{"formula": "CuNi₆Ir", "sg": "#123", "case": "Co_{Ir} defect, 1 in 4", "xc": "DFT-PBEsol", "mean density of states in a window of roughly ±0.4 eV centred on EF [states/eV per atom]": 1.417, "electron spin polarization in an energy window around EF [%]": -32.37, "net spin magnetization integrated over the cell [μB]": 14.62, "maximum site-projected spin moment [μB]": 1.872}
{"formula": "GaTaO₄ (gallium tantalate)", "sg": "#12", "xc": "MACE-MPA-0 (machine-learned potential)", "Hill shear modulus [GPa]": 50.44, "modulus of elasticity (Hill average) [GPa]": 136.6, "isotropic Poisson ratio (VRH)": 0.354, "longitudinal sound velocity vl (polycrystalline) [km/s]": 5.763, "speed of sound (shear waves, polycrystal) [km/s]": 2.738, "elastic Debye temperature θD [K]": 390.6}